First-principles data

1. Rh-Pt-Ga compound Rh$_{3}$PtGa$_{2}$ [P2/m, no. 10]: r²SCAN minimum first-shell distance around Pt 2.636 angstrom, largest Pt–ligand distance in the first coordination shell 2.852 angstrom